crystal & space group & system & method & remark & result & experiment \\
\hline
tetragonal Ni6SbS2 & I4mm & - & PET-OMat-S (machine-learned potential) & - & formation energy -0.2 eV/atom & - \\
tetragonal Ag2Cu2PI & P4mm & - & DFT (LDA) & - & density of states within about 0.2 eV of the Fermi level 0.128 states/eV per atom & - \\
BN & - & sheet & HSE06@PBE & - & calculated band gap 5.7 eV & - \\
monoclinic InMnNb2O8 & C2/c & - & PBE+U & - & magnetic moment 0.3 μB/atom & - \\
tetragonal Sc2O2Te & I4/mmm & - & DFT (PBEsol) & doubtful: the gap is so narrow that the bands may be crossed or inverted & calculated smallest direct gap 1.732 eV & - \\
HfMoCN & R3m & - & PET-OMat-S (machine-learned potential) & without LO-TO splitting & highest zone-center phonon 647 cm-1 & - \\
NiAs-type CrTe & - & - & DFT (PBEsol) & not the ground state & magnetic moment 0.0 μB/atom & saturation moment per atom = 1.25 μB (0 K) \\
SnGeTe2 & - & two-dimensional structure, +1% biaxial strain in its plane & DFT (LDA) & - & hole mass (harmonic mean over directions) 0.101 m_e; energy relative to the unstrained cell 1.862 meV/atom; mean in-plane stress, positive in tension 0.640 N/m & - \\